Computed values

At the PBE+U level, GdCu2Al10 in Cmcm shows a lattice parameter along the a axis of 9.151 Å, a cell length b of 10.25 Å and a lattice parameter c of 9.273 Å. At the GGA-PBE level, orthorhombic Al1 As3 B1 Ga1 in C222$_1$ shows a lattice parameter along the a axis of 5.485 Å, a cell length b of 16.14 Å, a lattice parameter c of 5.406 Å, a density ρ of 4.611 g/cm^3 and an average nearest-neighbour interatomic distance of 2.246 Å. According to GGA-PBEsol, orthorhombic K2 La2 O7 Sr3 in Immm (-1.2% uniaxial strain along [100]) has a lattice parameter along the a axis of 3.713 Å, a cell length b of 4.987 Å, a lattice parameter c of 27.22 Å, a density ρ of 4.815 g/cm^3, an average nearest-neighbour interatomic distance of 2.402 Å and a shortest O–X distance (X in the first shell) of 2.280 Å. According to GGA-PBEsol, trigonal S5 Se1 Zn6 in P3m1 (-1% biaxial strain in the (0001) plane) has a lattice parameter along the a axis of 3.776 Å, a lattice parameter c of 18.86 Å, a density ρ of 4.504 g/cm^3, an average nearest-neighbour interatomic distance of 2.318 Å, a shortest Se–X distance (X in the first shell) of 2.380 Å and a distance from selenium to the furthest atom in its first coordination sphere of 2.433 Å. At the GGA-PBEsol level, cubic Ca1 La1 Ni2 S6 in Fm-3m shows a lattice parameter along the a axis of 8.949 Å, a density ρ of 4.530 g/cm^3 and an average nearest-neighbour interatomic distance of 2.422 Å. At the GGA-PBE level, CdZnS2 in P3m1 (+1.2% biaxial strain in the (0001) plane) shows a lattice parameter along the a axis of 4.050 Å, a lattice parameter c of 6.562 Å, a density ρ of 4.309 g/cm^3, an average nearest-neighbour interatomic distance of 2.419 Å, a shortest Zn–X distance (X in the first shell) of 2.354 Å and a distance from zinc to the furthest atom in its first coordination sphere of 2.439 Å. When B1 N1 (F-43m) is measured, a = 3.616 Å (cubic, 300 K) and the density is 3.48 g/cm³ (cubic, theoretical full density). According to GGA-PBE, cubic B1 N1 in F-43m has a lattice parameter along the a axis of 3.623 Å, a density ρ of 3.467 g/cm^3 and an average nearest-neighbour interatomic distance of 1.569 Å. According to r²SCAN, tetragonal Hf1 O4 Sn1 in P4/mmm (at 4 GPa) has a lattice parameter along the a axis of 3.559 Å, a lattice parameter c of 5.034 Å, a density ρ of 9.408 g/cm^3, an average nearest-neighbour interatomic distance of 2.178 Å, a shortest Hf–X distance (X in the first shell) of 2.177 Å and a distance from hafnium to the furthest atom in its first coordination sphere of 2.177 Å. Experimentally, unstrained Zn0.5Mn0.5Se (alloy, wurtzite, P63mc) has a density of 4.7869 g/cm³ (X-ray density, X-ray diffraction). At the GGA-PBEsol level, monoclinic Mn1 Se2 Zn1 in C2/m (+2% biaxial strain in the (001) plane) shows a lattice parameter along the a axis of 6.690 Å, a cell length b of 3.838 Å, a lattice parameter c of 5.919 Å, a density ρ of 6.081 g/cm^3, an average nearest-neighbour interatomic distance of 2.666 Å and a shortest Zn–X distance (X in the first shell) of 2.665 Å. At the GGA-PBE level, rhombohedral ordered InP$_{0.2}$As$_{0.4}$Sb$_{0.4}$ in R3m shows a lattice parameter along the a axis of 4.470 Å, a lattice parameter c of 54.86 Å, a density ρ of 5.240 g/cm^3, an average nearest-neighbour interatomic distance of 2.703 Å, a shortest P–X distance (X in the first shell) of 2.580 Å and a distance from phosphorus to the furthest atom in its first coordination sphere of 2.685 Å. At the GGA-PBE level, tetragonal C1 N2 Nb2 Ti1 in I4mm (+1.6% uniaxial strain along [001]) shows a lattice parameter along the a axis of 3.103 Å, a lattice parameter c of 13.38 Å, a density ρ of 7.059 g/cm^3, an average nearest-neighbour interatomic distance of 2.159 Å, a shortest Nb–X distance (X in the first shell) of 2.195 Å and a distance from niobium to the furthest atom in its first coordination sphere of 2.301 Å. At the GGA-PBEsol level, a sheet of ordered PbS$_{0.5}$Se$_{0.5}$ shows a lattice parameter along the a axis of 4.249 Å, a cell length b of 4.254 Å, an average nearest-neighbour interatomic distance of 2.721 Å and a vertical height h between the lowest and highest atoms of 2.773 Å.